First-principles data

pristine tungsten (110) substrate, surface W atom (bonded to 10 W, and to Si of the adsorbate; level with the adsorbate-free surface's top heavy atom; W-W 2.65 to 3.28 Å, W-adsorbate Si 2.42 Å) beside reacted SiI4 (split into Si (on W) and 4 × I (on W)), adsorbed at a surface density of 0.88 × 10¹⁴ per cm² / RPBE ΔSCF on r2SCAN+rVV10 geometries (remark: its lab check passed, but had no case like this; other products may be lower) / W 4f7/2 binding energy (referenced to the Fermi level, calibrated to one measured line) 31.01 eV / W 4f7/2 CLS relative to the substrate component -0.38 eV
hydroxylated α-Al$_{2}$O$_{3}$(0001) slab carrying 15.3 bridging OH groups per square nanometer of surface, W atom (in Cl3HOW; bonded to O and 3 Cl, and to 3 O of the surface) of the adsorbed product of the step O-WCl4* + H2O → O-WCl3(OH)* + HCl (earlier: WCl5 binds at O-H and loses Cl as HCl), adsorbed at a surface density of 0.73 × 10¹⁴ per cm² / r2SCAN ΔSCF on r2SCAN+rVV10 geometries (remark: its lab check passed, but had no case like this; its calibration, in a metal, may not carry over; the product may have lower forms; about the mean of a spin-split line; less sure for a transition metal in a compound) / W 4f7/2 core ionization energy (relative to the vacuum level of the surface with no adsorbate, calibrated using one experimental peak) 38.81 eV